## atomic O adsorbed on Ru(10-15) precovered with 0.6 cymene per nm², 1.69 nm² cell, cymene: p-cymene
r2SCAN+rVV10//rev-vdW-DF2 results
remark: the same calculation in rev-vdW-DF2 missed its lab check on clean surfaces; the search may have missed a lower arrangement of the layer; the clean surface's cell may differ in width
ΔE$_{ads}$ relative to the clean surface (positive = weaker adsorption): 0.02 eV

## NH3 adsorbed on Mo(110) precovered with 1.7 acac per nm², 1.75 nm² cell, acac: acetylacetonate
optB88-vdW//rev-vdW-DF2 results
remark: the same calculation in rev-vdW-DF2 missed its lab check on clean surfaces; the search may have missed a lower arrangement of the layer; the clean surface's cell may differ in width
ΔE$_{ads}$ relative to the clean surface (positive = weaker adsorption): 0.19 eV